When monoclinic In$_{3}$Al$_{2}$GaP$_{3}$As$_{3}$ (Cm) is calculated with DFT-PBE, the volume is 25.3 Å³ per atom.